DFT results

formula; symmetry; method; remark; hole eff. mass (directional harmonic avg.) [mₑ]
tetragonal CaSrSb; I4/mmm; BEEF-vdW; doubtful: the gap is so narrow that the bands may be inverted; 1.381